| Formula | Symmetry | Case | Theory | Result |
|---|---|---|---|---|
| ZnGaScO4 | R3m | lattice parameters set to InGaZnO4 values | r²SCAN | average nearest-neighbour interatomic distance 1.986 Å; mean distance between the scandium site and the 6 closest atoms 2.162 Å |
| GaCo2Sc3 | P4/mmm | ε = -3.6% along [001], all other strain components zero | r²SCAN | average nearest-neighbour interatomic distance 2.715 Å; shortest Ga–X distance (X in the first shell) 2.849 Å; largest Ga–ligand distance in the first coordination shell 3.197 Å |
| RuAu2Br6 | R-3 | lattice parameters set to Ag2RuBr6 values | r2SCAN+rVV10 | average nearest-neighbour interatomic distance 2.557 Å; mean distance between the gold site and the 6 closest atoms 2.792 Å |
| Al3InP4 | P3m1 | [0001]–[1-100] shear strain: +4.5% | r²SCAN | average nearest-neighbour interatomic distance 2.390 Å; shortest In–X distance (X in the first shell) 2.481 Å; largest In–ligand distance in the first coordination shell 2.556 Å |